Simulation summary

bare W(110), inhibitor layer of (3-aminopropyl)triethoxysilane (bound by APTES → SiC7H18NO2* + C2H5O*), 1.48 nm² cell; r2SCAN+rVV10 (remark: this method missed its lab check on layers' densities and losses); coverage at saturation, defined by site exhaustion or by further molecules gaining over 2.2 eV less than the first 1.3 molecules per nm²